Calculated properties

- slab of Si(111) whose top-layer atoms are each capped with one H, etch step (*Si)SiCl3 + H2O(g) → *SiH + SiCl3(OH)(g) (H2O breaking the last Si-Si back bond), 1.15 nm² cell: rev-vdW-DF2//r²SCAN+rVV10 (remark: not checked against measurements) ΔE_ads prior to reaction (< 0 when bound) -0.19 eV, overall reaction energy (isolated reactants to isolated products) -0.45 eV, reaction energy before product desorption (relative to isolated reactants) -0.77 eV, desorption energy of the gas-phase product 0.31 eV
- α-cristobalite SiO2(101) with 4.9 single silanols per nm², reaction Hf-O-H* + GaMe3 → Hf-O-GaMe2* + CH4 (next cycle's ligand exchange; following O-H* + HfCl4 → O-HfCl3* + HCl and then O-HfCl3* + H2O → O-HfCl2(OH)* + HCl and then O-HfCl2(OH)* + H2O → O-HfCl(OH)2* + HCl and then O-HfCl(OH)2* + H2O → O-Hf(OH)3* + HCl; the grafted Hf is bonded to one O and one OH of the surface), 1.63 nm² cell: HSE06-D3(BJ)//r²SCAN+rVV10 (remark: not checked against measurements) adsorption energy of the reactant before it reacts (negative values mean binding) -0.87 eV, reaction energy ΔE, separated reactants → separated products -1.40 eV, overall reaction energy at the best site found, separated reactants to separated products -1.51 eV, energy of the adsorbed products relative to the separated reactants, before desorption -1.52 eV, desorption energy of the gaseous product 0.12 eV